Simulation summary

scalar-relativistic r²SCAN run on isolated neutral Ar–Mo diatomic system, spin treatment: unrestricted, state: lowest found finished: number of unpaired electrons (n_α − n_β) at r = 1.2 Å = 4, number of unpaired electrons (n_α − n_β) at r = 1.3 Å = 4, number of unpaired electrons (n_α − n_β) at r = 1.4 Å = 4, number of unpaired electrons (n_α − n_β) at r = 1.5 Å = 4, number of unpaired electrons (n_α − n_β) at r = 1.6 Å = 4, number of unpaired electrons (n_α − n_β) at r = 1.8 Å = 4
scalar-relativistic r²SCAN run on isolated neutral Li–Mo diatomic system, spin treatment: unrestricted, state: lowest found finished: number of unpaired electrons (n_α − n_β) at r = 0.1 Å = 3, number of unpaired electrons (n_α − n_β) at r = 0.125 Å = 3, number of unpaired electrons (n_α − n_β) at r = 0.15 Å = 3, number of unpaired electrons (n_α − n_β) at r = 0.2 Å = 3, number of unpaired electrons (n_α − n_β) at r = 0.25 Å = 3, number of unpaired electrons (n_α − n_β) at r = 0.3 Å = 3
scalar-relativistic Hartree-Fock run on isolated neutral Mo–W diatomic system, spin treatment: unrestricted, state: lowest found (remark: unlike r2SCAN's) finished: number of unpaired electrons (n_α − n_β) at r = 0.4 Å = 4
scalar-relativistic r²SCAN run on isolated neutral B–Mg diatomic system, spin treatment: unrestricted, state: lowest found finished: number of unpaired electrons (n_α − n_β) at r = 0.07 Å = 1, number of unpaired electrons (n_α − n_β) at r = 0.1 Å = 1, number of unpaired electrons (n_α − n_β) at r = 0.125 Å = 1, number of unpaired electrons (n_α − n_β) at r = 0.15 Å = 1, number of unpaired electrons (n_α − n_β) at r = 0.2 Å = 1, number of unpaired electrons (n_α − n_β) at r = 0.25 Å = 3
scalar-relativistic ωB97M-V run on an isolated pair of neutral Ti and Br atoms, lowest electronic state found, spin-unrestricted (remark: unlike r2SCAN's) finished: number of unpaired electrons (n_α − n_β) at r = 1.2 Å = 3, number of unpaired electrons (n_α − n_β) at r = 2 Å = 1
scalar-relativistic Hartree-Fock run on isolated neutral Na–Al diatomic system, spin treatment: unrestricted, state: lowest found (remark: unlike r2SCAN's) finished: number of unpaired electrons (n_α − n_β) at r = 0.1 Å = 2
scalar-relativistic r²SCAN run on an isolated pair of neutral Zr and Ba atoms, lowest electronic state found, spin-unrestricted (remark: spin-contaminated, so the true ground state's may differ) finished: number of unpaired electrons (n_α − n_β) at r = 0.7 Å = 2
scalar-relativistic r²SCAN run on isolated neutral Be–Pt diatomic system, spin treatment: unrestricted, state: lowest found finished: number of unpaired electrons (n_α − n_β) at r = 1 Å = 0.00, number of unpaired electrons (n_α − n_β) at r = 1.1 Å = 0.00, number of unpaired electrons (n_α − n_β) at r = 1.2 Å = 0.00, number of unpaired electrons (n_α − n_β) at r = 1.3 Å = 0.00, number of unpaired electrons (n_α − n_β) at r = 1.4 Å = 0.00, number of unpaired electrons (n_α − n_β) at r = 1.5 Å = 0.00
scalar-relativistic ωB97M-V run on isolated neutral Sr–Ta diatomic system, spin treatment: unrestricted, state: lowest found (remark: unlike r2SCAN's) finished: number of unpaired electrons (n_α − n_β) at r = 0.9 Å = 1, number of unpaired electrons (n_α − n_β) at r = 1.8 Å = 1, number of unpaired electrons (n_α − n_β) at r = 2 Å = 1
scalar-relativistic MP2 run on isolated neutral S–Hf diatomic system, spin treatment: unrestricted, state: lowest found (remark: unlike r2SCAN's) finished: number of unpaired electrons (n_α − n_β) at r = 0.9 Å = 0.00
scalar-relativistic LDA run on isolated neutral He–Zr diatomic system, spin treatment: unrestricted, state: lowest found (remark: unlike r2SCAN's) finished: number of unpaired electrons (n_α − n_β) at r = 1.3 Å = 2, number of unpaired electrons (n_α − n_β) at r = 1.4 Å = 2, number of unpaired electrons (n_α − n_β) at r = 1.5 Å = 2, number of unpaired electrons (n_α − n_β) at r = 1.6 Å = 2
scalar-relativistic r²SCAN run on isolated neutral Ar–Fe diatomic system, spin treatment: unrestricted, state: lowest found (remark: spin-contaminated, so the true ground state's may differ) finished: number of unpaired electrons (n_α − n_β) at r = 1.6 Å = 2